Relaxed structures from a DFT study of Zn on Hf's site near the interface of amorphous HfO2 on amorphous InGaZnO4

They can include metastable forms and reference structures, such as a clean host or a free molecule. Learned potentials proposed many of the starting structures, and made any amorphous part.

A periodic cell (Ga20Hf39In20O160Zn21, charge +2), relaxed in r2SCAN:
260
Lattice="11 0 0 0 11 0 0 0 26.3517" pbc="T T T"
O 7.882 1.032 0.056
O 6.024 8.395 0.119
In 1.785 9.36 0.149
O 4.362 5.688 0.5
O 5.333 0.107 0.559
Ga 0.931 4.301 0.694
O 3.426 8.201 0.82
In 9.532 2.179 0.883
O 10.418 5.587 0.882
Zn 5.257 2.091 1.052
O 0.27 7.974 1.054
Zn 7.019 7.556 1.643
O 7.617 9.777 1.553
O 7.206 5.444 1.738
In 9.739 9.604 1.815
O 0.803 10.284 1.815
In 1.913 1.048 1.93
In 4.831 9.558 1.863
Zn 7.258 0.599 2.041
O 0.807 2.857 2.001
O 1.876 5.357 1.96
O 3.705 2.148 2.235
Ga 9.034 5.51 2.237
O 8.844 7.486 2.25
O 6.71 2.437 2.348
In 3.64 6.599 2.382
Ga 0.657 6.757 2.398
O 9.266 0.815 2.599
O 9.255 3.651 2.637
O 5.413 7.757 2.823
Zn 2.954 3.757 2.918
O 3.219 10.438 2.88
Zn 6.244 4.218 2.972
O 1.931 7.792 3.198
O 5.88 10.892 3.398
O 4.525 4.845 3.482
O 10.462 5.941 3.608
Ga 1.593 9.601 3.57
Zn 4.24 0.925 3.756
In 0.13 3.864 3.794
Zn 8.198 2.475 3.896
O 10.371 9.316 3.891
O 1.226 0.641 4.086
O 7.699 6.029 4.546
In 9.182 7.625 4.509
In 10.203 0.387 4.59
O 2.009 4.039 4.601
In 5.849 7.252 4.814
Ga 6.87 10.417 4.848
O 3.719 6.837 4.9
O 6.77 3.323 5.01
O 7.365 8.703 4.977
O 8.182 0.734 5.218
O 10.189 2.662 5.187
O 3.743 1.751 5.409
O 2.07 9.453 5.431
In 3.677 4.824 5.567
Ga 7.284 4.849 5.902
In 2.022 0.633 6.09
Zn 5.43 2.192 6.074
Ga 3.009 8.018 6.083
O 5.989 0.107 6.332
O 5.656 5.639 6.329
O 9.946 7.531 6.471
O 10.962 10.755 6.489
O 4.778 8.479 6.685
Zn 0.415 8.81 6.778
Ga 10.633 3.073 6.941
Ga 7.741 1.001 7.092
O 0.086 4.782 7.428
O 8.351 4.909 7.401
O 1.856 7.435 7.373
Ga 4.88 10.152 7.464
O 0.997 1.937 7.603
O 3.305 4.514 7.586
Ga 9.779 6.116 7.588
O 6.46 2.272 7.705
O 3.146 10.732 7.703
O 9.189 2.186 7.762
Zn 5.535 6.977 7.756
Zn 1.755 5.622 8.087
O 8.454 10.607 8.061
In 10.399 0.403 8.436
O 7.19 7.281 8.691
O 0.593 9.54 8.825
In 7.804 3.483 8.93
O 5.737 10.421 9.052
Zn 2.013 2.282 9.168
Ga 2.37 10.008 9.249
Ga 4.198 4.537 9.282
O 4.511 6.446 9.29
O 10.253 6.69 9.335
In 7.568 9.199 9.258
Zn 5.497 1.414 9.435
O 3.928 2.677 9.555
O 6.095 4.479 10.027
O 3.632 8.906 9.988
O 2.389 5.409 10.113
Ga 10.892 8.349 10.073
O 2.143 0.473 10.286
O 7.17 1.962 10.273
O 10.092 0.945 10.402
Ga 3.14 7.15 10.55
O 9.004 3.982 10.601
In 6.333 6.599 10.562
O 9.268 9.053 10.606
Ga 9.623 5.707 10.784
O 1.344 2.764 10.954
O 1.384 7.916 11.081
O 6.481 8.779 11.095
Ga 4.921 9.855 11.051
O 5.05 0.684 11.294
In 8.315 0.658 11.359
Zn 0.636 0.611 11.56
In 3.371 1.848 11.58
Ga 1.694 4.424 11.641
O 8.177 6.448 11.632
Zn 6.76 3.354 11.703
O 10.986 5.221 11.918
O 4.541 6.779 11.91
O 3.489 3.934 12.136
In 9.85 3.241 12.455
In 8.571 8.454 12.555
O 0.262 9.958 12.569
O 4.244 9.475 12.761
O 7.913 2.175 12.887
Ga 4.458 5.236 12.889
Ga 1.033 8.333 12.964
O 8.074 10.512 13.027
O 10.76 1.56 13.196
O 6.185 4.541 13.158
O 2.637 1.022 13.338
O 1.997 6.696 13.446
O 10.372 7.488 13.374
Zn 5.494 8.247 13.421
O 1.161 3.92 13.6
Zn 7.752 5.81 13.728
O 7.192 7.64 13.848
Zn 10.235 10.726 13.946
O 9.364 4.607 14
Hf 0.204 5.728 14.134
Zn 3.259 10.321 14.149
Hf 1.405 2.124 14.465
Hf 7.407 0.979 14.619
O 4.239 5.508 14.721
O 1.835 8.863 14.735
O 5.633 2.257 15.057
Hf 2.976 7.126 15.25
O 4.698 8.225 15.266
Hf 5.664 4.236 15.381
O 8.945 10.887 15.398
O 0.643 0.317 15.526
O 8.405 2.363 15.729
O 7.322 5.228 15.713
O 6.074 10.844 15.728
O 1.626 5.667 15.83
O 2.853 2.603 15.864
O 0.068 2.791 15.938
O 10.176 6.016 15.925
O 3.341 10.725 16.061
Hf 9.173 4.266 16.203
Hf 4.498 1.265 16.508
Hf 9.977 1.155 16.585
Hf 5.828 9.039 16.729
Hf 1.273 9.735 16.694
O 7.497 8.04 16.921
O 2.389 7.862 17.123
O 10.79 8.258 17.139
O 5.356 4.258 17.32
Hf 0.575 6.4 17.449
Hf 1.739 3.34 17.487
O 10.861 4.332 17.66
O 5.048 7.401 17.849
O 10.443 10.598 17.843
O 8.29 4.613 17.981
O 5.813 1.467 18.053
Hf 6.748 6.104 18.102
Hf 9.019 8.751 18.135
O 9.309 1.985 18.32
O 3.45 2.271 18.291
O 2.233 10.239 18.342
O 5.084 9.906 18.512
O 2.09 5.141 18.55
O 7.933 10.397 18.57
O 1.008 1.957 18.663
Hf 3.501 8.497 18.895
Hf 5.194 3.237 19.122
O 8.093 7.168 19.185
Hf 9.805 3.792 19.32
O 10.57 6.103 19.339
Hf 9.616 0.426 19.649
Hf 6.264 0.269 19.731
Hf 2.533 0.834 19.676
O 5.829 5.282 19.673
O 1.664 7.758 19.682
O 9.948 8.858 19.99
O 6.799 2.506 20.155
Hf 1.367 5.739 20.38
O 4.526 1.254 20.458
O 0.468 0.14 20.605
O 8.628 4.788 20.581
O 4.282 7.544 20.567
O 2.998 9.922 20.61
O 4.075 3.878 20.743
O 0.436 3.99 20.712
O 9.629 2.206 20.797
O 8.034 0.146 20.924
Hf 9.234 6.721 20.919
Hf 0.774 9.086 21.017
O 2.263 1.926 21.411
Hf 4.682 5.7 21.547
O 5.857 9.988 21.516
Hf 7.533 3.508 21.729
O 0.153 7.01 21.763
O 7.807 7.811 21.849
Hf 0.358 2.2 21.866
O 2.558 5.938 21.98
Hf 4.2 8.976 22.044
Hf 4.106 2.478 22.287
O 6.495 5.176 22.288
Hf 7.843 9.767 22.412
O 2.08 8.637 22.55
O 9.958 9.542 22.572
O 6.112 2.392 22.852
O 8.942 5.673 22.913
O 5.005 7.354 23.096
O 4.152 4.304 23.205
O 8.645 2.898 23.3
O 0.538 0.769 23.435
O 0.383 3.365 23.499
Hf 1.542 6.943 23.469
Hf 7.227 6.705 23.575
O 8.396 0.095 24.032
O 3.879 9.947 23.976
O 3.25 1.946 24.08
O 7.205 8.733 24.127
Hf 9.716 4.38 24.346
Hf 10.329 10.384 24.377
O 6.011 0.308 24.573
Hf 7.225 2.01 24.616
O 0.079 6.009 24.598
O 2.938 6.236 24.736
O 0.538 8.631 24.84
O 5.866 5.789 24.916
O 3.366 9.005 24.873
Hf 1.238 1.961 24.982
Zn 4.197 0.561 25.228
Hf 4.023 4.342 25.194
O 8.436 6.337 25.323
Hf 4.537 7.288 25.516
O 5.546 3.005 25.707
O 8.264 3.574 25.67
Hf 7.199 10.03 25.778
O 10.807 0.748 25.916
O 10.791 3.3 25.915
Hf 10.142 7.273 25.868
O 9.249 9.247 25.92
O 2.32 3.593 25.973
O 2.423 0.495 26.165
Zn 7.007 4.939 26.249

A periodic cell (Ga20Hf39In20O160Zn21, charge +2), relaxed in r2SCAN:
260
Lattice="11 0 0 0 11 0 0 0 26.3517" pbc="T T T"
O 7.954 1.107 0.073
O 6.031 8.496 0.202
In 1.723 9.348 0.165
O 5.459 0.319 0.464
O 4.393 5.814 0.478
O 3.453 8.349 0.635
Ga 0.913 4.34 0.681
O 10.414 5.617 0.882
In 9.631 2.166 0.965
Zn 5.244 2.292 1.053
O 0.227 7.996 1.083
O 7.726 9.816 1.543
O 7.219 5.489 1.745
Zn 7.011 7.563 1.701
In 4.851 9.59 1.775
O 0.79 10.319 1.824
In 1.919 1.065 1.889
O 0.753 2.842 1.948
In 9.766 9.573 1.9
O 1.876 5.366 1.955
Zn 7.329 0.67 2.051
O 3.676 2.192 2.187
Ga 9.043 5.543 2.252
In 3.671 6.637 2.278
O 8.841 7.497 2.327
O 6.664 2.479 2.394
Ga 0.681 6.78 2.426
O 9.311 0.861 2.667
O 9.259 3.687 2.659
O 5.379 7.81 2.827
O 3.25 10.494 2.77
Zn 2.988 3.81 2.915
Zn 6.281 4.272 3.012
O 2.01 7.85 3.086
O 5.873 10.892 3.308
O 4.541 4.896 3.475
O 10.504 5.956 3.629
Ga 1.647 9.64 3.56
Zn 4.263 0.966 3.709
In 0.139 3.869 3.791
Zn 8.205 2.488 3.913
O 10.418 9.308 3.942
O 1.268 0.645 4.074
In 9.171 7.629 4.539
In 10.236 0.397 4.612
O 2.021 4.025 4.584
O 7.686 6.031 4.558
In 5.816 7.255 4.809
Ga 6.857 10.428 4.786
O 3.688 6.841 4.919
O 7.341 8.711 4.941
O 6.793 3.328 5.042
O 8.188 0.719 5.206
O 10.214 2.658 5.189
O 3.767 1.765 5.373
O 2.143 9.48 5.395
In 3.672 4.837 5.567
Ga 7.282 4.861 5.924
In 2.057 0.645 6.085
Zn 5.446 2.196 6.069
Ga 3.016 8.034 6.101
O 5.979 0.105 6.279
O 5.649 5.644 6.333
O 9.931 7.537 6.495
O 0.004 10.748 6.496
O 4.791 8.474 6.689
Zn 0.406 8.812 6.798
Ga 10.645 3.078 6.945
Ga 7.748 0.98 7.075
O 0.089 4.791 7.425
O 8.354 4.904 7.418
O 1.843 7.458 7.376
Ga 4.899 10.155 7.444
O 1.013 1.943 7.594
O 3.297 4.521 7.585
Ga 9.774 6.116 7.608
O 6.471 2.243 7.705
O 3.163 10.731 7.698
O 9.201 2.175 7.753
Zn 5.545 6.98 7.763
O 8.474 10.59 8.04
Zn 1.755 5.636 8.095
In 10.41 0.404 8.437
O 7.207 7.271 8.689
O 0.599 9.541 8.838
In 7.811 3.462 8.932
O 5.761 10.416 9.026
Zn 2.018 2.285 9.166
Ga 2.384 10.006 9.243
Ga 4.202 4.532 9.279
O 4.519 6.44 9.291
O 10.267 6.688 9.346
In 7.579 9.194 9.252
Zn 5.504 1.401 9.431
O 3.935 2.673 9.546
O 6.104 4.468 10.022
O 3.643 8.9 9.983
O 2.396 5.406 10.113
Ga 10.901 8.351 10.088
O 2.146 0.47 10.278
O 7.177 1.949 10.28
O 10.097 0.938 10.403
O 9.017 3.972 10.597
In 6.344 6.588 10.559
Ga 3.152 7.145 10.556
O 9.272 9.049 10.61
Ga 9.633 5.696 10.788
O 1.347 2.761 10.95
O 1.397 7.908 11.087
O 6.487 8.771 11.085
Ga 4.926 9.842 11.059
O 5.051 0.669 11.282
In 8.322 0.642 11.363
Zn 0.644 0.593 11.559
In 3.378 1.838 11.571
Ga 1.703 4.417 11.642
O 8.185 6.436 11.632
Zn 6.767 3.338 11.705
O 10.995 5.21 11.92
O 4.552 6.76 11.911
O 3.498 3.921 12.13
In 9.863 3.225 12.449
In 8.578 8.441 12.558
O 0.264 9.938 12.565
O 4.243 9.447 12.757
O 7.924 2.16 12.892
Ga 4.47 5.216 12.89
Ga 1.041 8.315 12.968
O 8.082 10.498 13.033
O 10.768 1.542 13.192
O 6.196 4.523 13.16
O 2.64 1.003 13.324
O 2.002 6.67 13.448
O 10.379 7.471 13.376
Zn 5.496 8.22 13.416
O 1.169 3.901 13.594
Zn 7.761 5.794 13.726
O 7.198 7.624 13.847
Zn 10.245 10.71 13.947
O 9.374 4.589 13.998
Hf 0.211 5.707 14.134
Zn 3.265 10.303 14.137
Hf 1.413 2.103 14.457
Hf 7.42 0.966 14.623
O 4.247 5.483 14.723
O 1.846 8.84 14.727
O 5.645 2.243 15.063
Hf 2.982 7.1 15.252
O 4.702 8.195 15.263
Hf 5.676 4.221 15.391
O 8.958 10.875 15.403
O 0.653 0.299 15.523
O 8.419 2.349 15.737
O 7.335 5.212 15.708
O 6.083 10.824 15.721
O 2.866 2.583 15.849
O 1.636 5.63 15.837
O 0.082 2.78 15.933
O 10.19 6.001 15.926
O 3.346 10.706 16.047
Hf 9.182 4.255 16.202
Hf 4.503 1.243 16.5
Hf 9.994 1.142 16.59
Hf 5.833 9.014 16.714
Hf 1.288 9.709 16.685
O 7.508 8.024 16.918
O 2.4 7.832 17.116
O 10.799 8.238 17.135
O 5.38 4.261 17.333
Hf 1.744 3.326 17.469
Hf 0.594 6.388 17.451
O 10.865 4.312 17.666
O 10.444 10.576 17.84
O 5.071 7.38 17.858
O 5.828 1.455 18.042
O 8.291 4.591 17.983
Hf 6.741 6.088 18.112
Hf 9.03 8.733 18.124
O 9.311 1.96 18.328
O 3.461 2.269 18.274
O 2.228 10.22 18.331
O 5.089 9.891 18.477
O 1.015 1.927 18.628
O 2.101 5.111 18.559
O 7.939 10.379 18.562
Hf 3.534 8.464 18.939
Hf 5.201 3.217 19.137
O 8.101 7.156 19.19
Hf 9.787 3.772 19.316
O 10.564 6.08 19.339
O 1.647 7.716 19.629
Hf 6.285 0.216 19.699
Hf 9.622 0.396 19.654
Hf 2.529 0.81 19.653
O 5.817 5.285 19.689
O 9.956 8.877 19.983
O 6.792 2.467 20.187
O 4.529 1.208 20.373
Hf 1.368 5.714 20.371
O 0.473 0.134 20.602
O 8.609 4.75 20.596
O 4.229 7.545 20.603
O 2.957 9.873 20.58
O 0.423 3.978 20.706
O 9.629 2.185 20.803
O 4.151 3.798 20.794
O 8.041 0.132 20.928
Hf 9.236 6.691 20.903
Hf 0.822 9.069 20.941
O 2.265 1.93 21.368
O 5.909 9.875 21.395
Hf 4.677 5.693 21.55
O 0.154 7.021 21.739
Hf 0.372 2.192 21.844
Hf 7.535 3.447 21.76
O 7.837 7.803 21.862
O 2.545 5.897 21.988
Hf 4.149 9.107 22.197
Hf 4.14 2.31 22.301
O 6.491 5.117 22.319
Hf 7.809 9.757 22.406
O 2.039 8.673 22.555
O 9.886 9.568 22.607
O 4.241 0.189 22.752
O 8.953 5.661 22.89
O 6.151 2.308 22.957
O 5.056 7.33 23.008
O 8.661 2.861 23.342
O 4.144 4.224 23.264
O 0.511 0.777 23.436
Hf 1.527 6.953 23.428
O 0.364 3.361 23.491
Hf 7.22 6.698 23.537
O 8.229 0.073 24.088
O 3.118 1.964 24.11
O 7.074 8.745 24.147
Hf 9.691 4.404 24.327
O 3.892 9.251 24.38
Hf 10.301 10.4 24.357
Zn 3.66 0.161 24.566
O 0.105 6.009 24.59
Hf 7.225 2.115 24.736
O 2.972 6.402 24.717
O 0.565 8.662 24.83
O 5.853 5.917 24.904
Hf 1.151 2.027 24.971
Hf 4.017 4.5 25.226
O 5.671 0.328 25.343
O 8.451 6.405 25.285
Hf 4.584 7.547 25.307
O 8.191 3.704 25.609
O 5.559 3.173 25.735
Hf 10.163 7.265 25.849
Hf 7.344 9.989 25.834
O 10.773 0.787 25.919
O 10.737 3.35 25.916
O 2.295 3.662 25.939
O 9.284 9.223 25.863
O 2.366 0.37 26.04
Zn 6.922 5.033 26.266

A periodic cell (Ga20Hf39In20O160Zn21, charge +3, net moment 1 μB), relaxed in r2SCAN:
260
Lattice="11 0 0 0 11 0 0 0 26.3517" pbc="T T T"
O 7.898 1.068 0.073
O 5.985 8.496 0.217
In 1.701 9.398 0.17
O 5.417 0.323 0.484
O 4.33 5.832 0.526
Ga 0.965 4.366 0.674
O 3.406 8.344 0.664
In 9.548 2.212 0.903
O 10.453 5.657 0.917
Zn 5.236 2.304 1.041
O 0.197 8.051 1.067
O 7.714 9.795 1.553
O 7.205 5.511 1.746
Zn 7.018 7.602 1.712
In 4.818 9.601 1.782
O 0.764 10.359 1.843
In 1.921 1.094 1.885
O 1.964 5.472 1.872
In 9.756 9.61 1.905
Zn 7.306 0.664 2.048
O 0.872 2.946 2.004
O 3.699 2.196 2.206
Ga 9.039 5.561 2.275
O 6.68 2.508 2.362
Ga 0.651 6.791 2.368
O 8.844 7.503 2.351
In 3.631 6.717 2.52
O 9.267 3.704 2.642
O 9.289 0.908 2.652
O 3.227 10.496 2.797
Zn 2.951 3.815 2.89
O 5.392 7.84 2.862
Zn 6.257 4.28 2.99
O 1.92 7.876 3.143
O 5.863 10.908 3.32
O 4.526 4.892 3.477
O 10.517 5.966 3.628
Ga 1.593 9.68 3.577
Zn 4.244 0.974 3.722
In 0.129 3.889 3.812
Zn 8.183 2.501 3.87
O 10.404 9.352 3.954
O 1.254 0.676 4.092
In 9.198 7.646 4.547
In 10.218 0.438 4.613
O 2.021 4.108 4.575
O 7.707 6.046 4.578
In 5.867 7.285 4.844
Ga 6.855 10.445 4.789
O 3.713 6.863 4.889
O 6.789 3.329 5.049
O 7.371 8.74 4.969
O 8.174 0.741 5.213
O 10.209 2.677 5.204
O 3.756 1.784 5.39
O 2.125 9.497 5.414
In 3.691 4.831 5.568
Ga 7.287 4.862 5.926
In 2.045 0.661 6.095
Zn 5.446 2.203 6.068
Ga 3.012 8.044 6.081
O 5.976 0.105 6.3
O 5.651 5.657 6.331
O 9.936 7.546 6.51
O 10.986 10.764 6.501
O 4.785 8.473 6.7
Zn 0.413 8.823 6.788
Ga 10.635 3.085 6.959
Ga 7.743 0.99 7.075
O 0.087 4.794 7.441
O 8.352 4.903 7.427
O 1.857 7.45 7.36
Ga 4.886 10.159 7.448
O 1.006 1.951 7.606
O 3.321 4.527 7.597
Ga 9.772 6.119 7.613
O 6.452 2.238 7.728
O 3.16 10.748 7.711
O 9.187 2.181 7.764
Zn 5.524 6.97 7.779
Zn 1.761 5.632 8.081
O 8.451 10.604 8.059
In 10.399 0.403 8.437
O 7.199 7.262 8.685
O 0.592 9.534 8.836
In 7.806 3.461 8.942
O 5.731 10.42 9.06
Zn 2.008 2.279 9.175
In 7.608 9.17 9.247
Ga 2.365 10.012 9.241
Ga 4.2 4.529 9.301
O 4.526 6.442 9.33
Zn 5.503 1.427 9.421
O 10.256 6.684 9.357
O 3.939 2.655 9.564
O 6.099 4.464 10.028
O 3.618 8.896 9.978
O 2.393 5.409 10.114
Ga 10.901 8.341 10.089
O 2.148 0.465 10.297
O 7.15 1.937 10.301
O 10.101 0.945 10.399
O 8.978 3.969 10.63
In 6.355 6.577 10.568
Ga 3.139 7.142 10.562
O 9.277 9.05 10.612
Ga 9.623 5.691 10.799
Ga 4.964 9.835 10.928
O 1.365 2.769 10.954
O 1.394 7.907 11.099
O 6.487 8.751 11.071
O 5.052 0.657 11.311
In 8.34 0.65 11.379
Zn 0.637 0.573 11.566
In 3.359 1.857 11.588
O 8.188 6.452 11.644
Zn 6.796 3.364 11.725
Ga 1.7 4.428 11.652
O 10.986 5.205 11.923
O 4.543 6.826 11.954
O 3.513 3.954 12.116
In 9.867 3.23 12.477
In 8.613 8.454 12.578
O 0.224 9.919 12.564
O 4.359 9.612 12.733
O 7.933 2.166 12.898
Ga 4.471 5.247 12.902
Ga 1.025 8.306 12.98
O 8.065 10.497 13.033
O 10.775 1.533 13.181
O 6.199 4.559 13.157
O 2.639 0.992 13.323
O 10.377 7.46 13.401
Zn 5.521 8.265 13.367
O 1.997 6.663 13.457
O 1.169 3.895 13.588
Zn 7.762 5.816 13.752
O 7.202 7.651 13.849
O 9.369 4.594 14.012
Zn 10.26 10.717 13.973
Hf 0.208 5.694 14.156
Zn 3.255 10.302 14.159
Hf 1.415 2.099 14.465
Hf 7.424 0.964 14.632
O 4.246 5.484 14.735
O 1.867 8.855 14.698
O 5.653 2.246 15.051
O 4.692 8.224 15.177
Hf 2.982 7.09 15.255
Hf 5.676 4.219 15.397
O 8.966 10.881 15.41
O 0.658 0.298 15.525
O 8.421 2.35 15.748
O 7.332 5.22 15.716
O 6.085 10.817 15.707
O 2.87 2.593 15.83
O 1.63 5.623 15.844
O 0.081 2.785 15.924
O 10.185 5.997 15.94
O 3.355 10.701 16.063
Hf 9.174 4.253 16.22
Hf 4.511 1.25 16.497
Hf 10 1.148 16.609
Hf 5.815 9.009 16.691
Hf 1.272 9.7 16.694
O 7.49 8.027 16.92
O 2.389 7.836 17.098
O 10.791 8.232 17.139
O 5.373 4.259 17.331
Hf 1.743 3.326 17.459
Hf 0.588 6.381 17.467
O 10.853 4.302 17.675
O 5.039 7.365 17.803
O 10.435 10.568 17.845
O 5.841 1.452 18.018
O 8.279 4.595 17.997
Hf 6.734 6.083 18.112
Hf 9.016 8.73 18.128
O 3.458 2.261 18.243
O 9.306 1.961 18.34
O 2.209 10.194 18.336
O 5.084 9.873 18.463
O 1.016 1.9 18.583
O 2.09 5.108 18.561
O 7.935 10.375 18.565
Hf 3.531 8.454 18.935
Hf 5.195 3.198 19.128
O 8.085 7.156 19.198
Hf 9.777 3.775 19.334
O 10.553 6.065 19.354
Hf 2.532 0.808 19.622
O 1.641 7.697 19.616
Hf 6.263 0.216 19.686
Hf 9.597 0.392 19.663
O 5.821 5.282 19.693
O 9.943 8.849 19.992
O 6.791 2.469 20.182
O 4.524 1.228 20.33
Hf 1.359 5.697 20.381
O 0.451 0.124 20.598
O 8.609 4.756 20.626
O 4.232 7.542 20.604
O 2.955 9.865 20.573
O 0.427 3.954 20.703
O 9.618 2.177 20.817
O 4.125 3.8 20.763
O 8.012 0.124 20.93
Hf 9.222 6.702 20.918
Hf 0.821 9.062 20.918
O 2.253 1.908 21.334
O 5.872 9.879 21.401
Hf 4.672 5.678 21.535
O 0.147 7.012 21.749
Hf 0.366 2.16 21.841
Hf 7.51 3.448 21.762
O 7.804 7.788 21.894
O 2.537 5.91 21.996
Hf 4.123 9.098 22.2
Hf 4.114 2.283 22.267
O 6.478 5.12 22.348
Hf 7.766 9.761 22.413
O 2.015 8.673 22.541
O 9.831 9.575 22.613
O 4.263 0.177 22.74
O 8.938 5.675 22.934
O 6.129 2.302 22.952
O 5.043 7.3 23.042
O 4.129 4.231 23.194
O 8.628 2.87 23.349
O 0.508 0.765 23.437
Hf 1.517 6.958 23.431
O 0.343 3.35 23.486
Hf 7.189 6.696 23.556
O 8.168 0.081 24.085
O 3.08 1.964 24.051
O 7.027 8.734 24.163
Hf 9.716 4.379 24.316
O 3.828 9.231 24.38
Hf 10.281 10.404 24.353
Zn 3.691 0.175 24.632
O 0.091 6.018 24.593
Hf 7.213 2.076 24.717
O 2.96 6.365 24.749
O 0.55 8.68 24.828
Hf 1.163 2.014 24.98
O 5.779 5.887 25.028
Hf 4.024 4.444 25.105
O 8.412 6.394 25.332
Hf 4.524 7.595 25.296
O 5.637 0.304 25.365
O 5.562 3.162 25.707
O 8.255 3.623 25.667
Hf 10.146 7.279 25.846
O 9.252 9.217 25.84
Hf 7.32 9.975 25.842
O 10.701 0.814 25.893
O 10.783 3.376 25.94
O 2.327 3.663 25.925
O 2.333 0.432 26.103
Zn 7.042 5.016 26.256
